Computed values

formula, case, functional, remark, electronic energy of the quintet relative to the triplet [eV]
gaseous ReOCl, name: chlorooxorhenium, PBE0-D3(BJ)//ωB97X-D3(BJ), -, 0.25
gaseous OsCp⁻, "triplet, anion of: (cyclopentadienyl)osmium", PBE0-D3(BJ)//ωB97X-D3(BJ), a ground state's spin is unsure, 0.27
gaseous WCl2(NH2)⁻, "triplet, anion of: amidodichlorotungsten", PBE0-D3(BJ)//ωB97X-D3(BJ), a ground state's spin is unsure, -0.06
gaseous RuCl2Br⁺, "triplet, cation of: bromodichlororuthenium", PBE0-D3(BJ)//ωB97X-D3(BJ), a ground state's spin is unsure, 0.01